Computed values

r²SCAN run on Zr-doped Zn2SnO4 (P4122), 25% Zr_Sn, 3.1×10²¹ cm⁻³, periodic array of neutral dopants, at the undoped r2SCAN lattice, site symmetry 2 (remark: not checked against measurements) finished: average first-shell distance around zirconium = 2.108 Å, minimum nearest-neighbor bond length d_min of Zr = 2.017 Å, longest Zr nearest-neighbor bond length = 2.202 Å, off-centre displacement of zirconium = 0.11 Å, mean bond distance between the atom to be replaced and its first neighbours in the perfect host crystal = 2.076 Å
r²SCAN run on GaN (hexagonal, P63mc) with 6.25% Zr occupancy on the Ga site (2.7×10²¹ cm⁻³), ordered array of charge-neutral dopants, undoped r2SCAN cell parameters, dopant point group 3m (remark: not checked against measurements) finished: average first-shell distance around zirconium = 2.053 Å, minimum nearest-neighbor bond length d_min of Zr = 2.047 Å, longest Zr nearest-neighbor bond length = 2.069 Å, off-centre displacement of zirconium = 0.01 Å, total spin moment per impurity = 0.28 μB, mean bond distance between the atom to be replaced and its first neighbours in the perfect host crystal = 1.948 Å